Calculated properties

Calculations on an O atom (bonded to 2 In and 1 Ga; 3.27 Å from the defect) at interstitial H (charge +1; as a hydroxyl; nearest metals Ga at 2.5 Å, In at 2.6 Å, In at 2.6 Å, In at 2.9 Å and In at 2.9 Å) in indium gallium oxide (amorphous, 1 In per 2 Ga) with HSE06 on r2SCAN geometries (remark: such values missed their lab check; a learned potential made the glass; includes a lasting rearrangement of the glass) yield a ¹⁷O QCC (C_Q) of 5.54 MHz.
With PBEsol, we obtain for tetragonal (P42/nmc) Hf0.25Zr0.75O2 with uncompensated vacancies on 1.56% of the O sites (stress-free, one quasi-random Zr24Hf8O63 cell) (remark: the same calculation in r2SCAN+rVV10 missed its lab check) a direction-averaged clamped-strain static permittivity of 57.8, a minimum principal static dielectric constant (clamped, constant strain) of 19.4, a middle eigenvalue of the static dielectric tensor at fixed strain of 74.2 and a largest principal static dielectric constant at fixed strain of 79.9.
With r²SCAN, we obtain for interstitial H in amorphous In-Ga-Zn oxide (In:Ga:Zn = 10:1:1) (charge +1, as a hydroxyl whose O is bonded to In at 2.08 Å, In at 2.13 Å, with the next O 1.91 Å from H) (remark: a learned potential made the glass; this method's wavenumbers just missed their lab check) a harmonic O-H stretching frequency of 3634 cm⁻¹, a r(O–H) of 0.970 Å and a net atomic charge of H from Bader analysis of 0.61 e.
With PBEsol, we obtain for the Ag–vacancy pair (V(Ru)–Ag(Ru)) in hcp elemental ruthenium (lowest-energy state along the hop path) (remark: a rival form or path lies close; this method missed its lab check) a lowest eigenvalue of the elastic dipole tensor (positive for lattice expansion) of -3.7 eV, a second-largest principal component of the elastic dipole tensor (positive if the defect expands the lattice) of -3.5 eV and a maximum eigenvalue of the elastic dipole tensor Pij (positive = expansive) of -0.3 eV.
With harmonic transition-state theory on RPBE//rev-vdW-DF2, we obtain for the surface dissociation step C2H2* + * → CHC* + H* on Al/Co-terminated CoAl(110) a decadic logarithm of the forward rate coefficient in s⁻¹ at 200 °C of 2.7, a decadic logarithm of the forward rate coefficient in s⁻¹ at 300 °C of 4.7, a decadic logarithm of the forward rate coefficient in s⁻¹ at 400 °C of 6.2, a 300 °C reverse rate constant per site at unit coverages, log10(k/s⁻¹) of 6.1 and a log10 of the probability of reaction per surface impingement from the gas at 300 °C of 0.0.
With transition-state theory on RPBE//r2SCAN+rVV10, we obtain for the etch step SF6(g) → F (on 3 Mo) + SF5 (near the surface, with no covalent bond to it), where the SF5 is held as an anion (SF6 breaking its S-F bond) on monolayer MoS2, with one top S in 16 missing (1.40 nm² surface cell) (remark: not checked against measurements) a log10 of the reaction rate per free site in s⁻¹ from the gas phase at 1 Torr and 25 °C of -16.3, a log10 of the reaction rate per free site in s⁻¹ from the gas phase at 1 Torr and 250 °C of -7.8 and a log10 of the reaction rate per free site in s⁻¹ from the gas phase at 1 Torr and 600 °C of -3.1.
Calculations on the gas-phase reaction W(CO)5(PEt3) → W(CO)4(PEt3) + CO with ωB97M(2)//PBE0-D3(BJ) (remark: this method missed its lab check) yield a bond dissociation enthalpy at 298 K of 187.4 kJ/mol.
Calculations on the rupture of the Si–Si bond in SiH2(SiH3)-SiH3 (a cluster representing silicon) on acid hydrolysis with H3O⁺ in aqueous medium (explicit solvation by 3 extra waters, 1 molar etchant, direct channel, not via an adduct) with B3LYP-D4/C-PCM (remark: this method missed its lab check; probably too high, as the hydronium must stay beside the bond) yield a free energy difference at 25 °C between the two points that fix the ωB97M-V barrier (upper minus lower) of 190.9 kJ/mol.
With ωB97M-V//ωB97X-D3(BJ), we obtain for dissociative electron capture by Mo(C6H6) in the gas phase to form Mo⁻ and C6H6 (remark: not checked against measurements) a 0 K thermochemical limit for the reaction of 0.56 eV.
Calculations on the complex formed by a H interstitial and Be replacing Ga (H(i)–Be(Ga)) in β-gallia [C2/m] (charge 0, at a 4-fold site of Ga, Cs symmetry, local vibrational mode: the 2nd highest of 3, a bend or wag of H across its bond to O) with RPBE at r2SCAN's lattice yield a harmonic vibrational wavenumber of 959 cm⁻¹.
Calculations on an O atom (bonded to 2 In and 1 Ga; 2.60 Å from the defect) at interstitial H (charge -1; as H on metal; nearest metals Zn at 1.7 Å, In at 1.8 Å, Ga at 2.8 Å, In at 3.2 Å and Zn at 3.2 Å) in amorphous mixed oxide of indium, gallium and zinc in the atomic proportions 1:3:2 with LAK on r2SCAN geometries (remark: such values missed their lab check; a learned potential made the glass; the structure isn't a minimum in HSE06; usually not the lowest form at this charge) yield a ¹⁷O QCC (C_Q) of 4.00 MHz.
With RPBE//r2SCAN+rVV10, we obtain for the reaction AlH3* → AlH3(g) at the added Al atom (originally bonded to 5 F) on α-AlF3 (01-12) surface with one additional AlF3 unit on it (1.92 nm² surface cell) (remark: not checked against measurements) an E_des(etch product) of 1.31 eV.